First-principles data

Calculations on HfTaC [P3m1, no. 156] with r2SCAN meta-GGA yield an energy of formation of -0.68 eV per atom.

Calculations on P63/mmc Cr2AlC(0001) on F-43m AlSb(111)B, fit 2 with r2SCAN+rVV10 (remark: this method failed a lab check: work of separation) yield a work of separation of 3.56 J/m².

With r2SCAN+rVV10, we obtain for CaGaGeN3 [Cc] (partner: Ag(001)) a work of adhesion to Ag(001) by r2SCAN+rVV10 of 1.32 J/m², a wetting ratio with Ag(001) by r2SCAN+rVV10 of 0.52 and an energy of the interface with Ag(001) by r2SCAN+rVV10 of 1.63 J/m².

Calculations on Si0.25Ge0.75/Si on Si0.75Ge0.25(001) with HSE06 with spin–orbit coupling yield an electron barrier from the first layer into the second of -0.428 eV, a hole barrier from the first layer into the second of 0.661 eV, a calculated first layer's gap of 0.728 eV and a calculated second layer's gap of 0.961 eV.

With r2SCAN+rVV10 with HSE06 band edges, we obtain for Fm-3m Ar(100) on Fm-3m LiF(100) a valence offset (film less substrate) of -1.54 eV and a conduction offset (film less substrate) of -2.98 eV.

Calculations on the Al0.125Ga0.875As/In0.125Ga0.875As0.6875P0.3125 interface, strained to GaAs (001) with HSE06 with spin–orbit coupling yield an electron barrier from the first layer into the second of -0.0369 eV, a hole barrier from the first layer into the second of 0.0372 eV, a calculated first layer's gap of 1.44 eV and a calculated second layer's gap of 1.44 eV.

Calculations on Zn8TeSe2S5 [I-4] with r2SCAN meta-GGA yield a net moment of 0.00 μB per atom.

Calculations on the β-Al0.25In0.25Ga1.5O3/β-Al1.5In0.25Ga0.25O3 interface, strained to β-Al1.5In0.25Ga0.25O3 (010) with a dielectric-dependent hybrid with spin–orbit coupling yield an electron barrier from the first layer into the second of 1.02 eV, a calculated first layer's gap of 5.08 eV and a calculated second layer's gap of 6.36 eV.

Calculations on GeI2 on MoO3 with r2SCAN+rVV10 with HSE06 band edges (remark: unreliable, as it has next to no gap) yield an electron barrier from the lower sheet into the upper of 1.96 eV.

Calculations on Pm-3m HoRh(100) on P42/mnm GeO2(100) with r2SCAN+rVV10 (remark: this method failed a lab check: work of separation) yield a work of separation of 3.93 J/m².

With r2SCAN+rVV10, we obtain for a discandium carbide (0001) (P-3m1)/gallium nitride (11-20) (P63mc) junction, fit 2 (remark: this method failed a lab check: work of separation) a work of separation of 3.10 J/m².

With r2SCAN+rVV10, we obtain for a titanium monoxide (20-1) (C2/m)/cadmium selenide (110) (F-43m) junction (remark: this method failed a lab check: work of separation) a work of separation of 1.41 J/m².

With r2SCAN+rVV10 with HSE06 band edges, we obtain for R-3m CaCN2(01-12) on Pn-3m SiC2N4(110) a valence offset (film less substrate) of 0.990 eV and a conduction offset (film less substrate) of 0.281 eV.

Calculations on NbTi on amorphous ZrO2 with r2SCAN meta-GGA (remark: a learned potential made the glass; this method failed a lab check: effective work function on HfO₂) yield an effective work function of 3.88 eV.

Calculations on hafnium oxide (100) (P42/nmc) grown on indium phosphide (110) (F-43m) with r2SCAN+rVV10 with HSE06 band edges yield a valence offset (film less substrate) of -2.95 eV and a conduction offset (film less substrate) of 1.97 eV.

With HSE06 with spin–orbit coupling, we obtain for the In0.125Ga0.875As0.125Sb0.875/AlAs0.375Sb0.625 interface, strained to GaSb (001) an electron barrier from the first layer into the second of 0.394 eV, a hole barrier from the first layer into the second of 0.529 eV, a calculated first layer's gap of 0.404 eV and a calculated second layer's gap of 1.33 eV.

Calculations on ScTi14Re5OsB18 [Amm2, no. 38] with r2SCAN meta-GGA yield a shear modulus of 190 GPa and a Young's modulus of 457 GPa.

With r2SCAN+rVV10, we obtain for R-3m PtCoO2(01-12) on R-3m CuAlO2(01-12) (remark: this method failed a lab check: work of separation) a work of separation of 3.04 J/m².

With r2SCAN+rVV10, we obtain for a cadmium chloride (0001) (R-3m)/gallium nitride (110) (F-43m) junction, fit 4 a work of separation of 0.297 J/m², a shortest distance across of 2.98 Å and an interface dipole of -0.481 eV.

With r2SCAN+rVV10, we obtain for a chromium(110) (Im-3m)/tungsten carbide (10-10) (P-6m2) junction a work of separation of 5.77 J/m², a shortest distance across of 1.89 Å and a contact potential of -0.742 eV.

Calculations on P63/mmc BN(0001) on P312 SrGeTeO6(0001) with r2SCAN+rVV10 yield a work of separation of 0.359 J/m², a shortest distance across of 2.97 Å and an interface dipole of 0.243 eV.

Calculations on CsCl-type NiBe with r2SCAN meta-GGA yield a shear modulus of 70 GPa and a Young's modulus of 188 GPa. In experiments on it, the Young's modulus is 186 GPa (B2).

Calculations on monolayer antimonene on Ru(0001) with r2SCAN+rVV10 yield a unrelaxed work of separation of 1.90 J/m², a spacing of 2.41 Å, a work function of the contact of 5.12 eV and a change of vacuum level on adding the sheet of -0.690 eV.

Calculations on a dimolybdenum boride (001) (I4/mcm)/terbium nitride (100) (Fm-3m) junction with r2SCAN+rVV10 (remark: this method failed a lab check: work of separation) yield a work of separation of 2.54 J/m².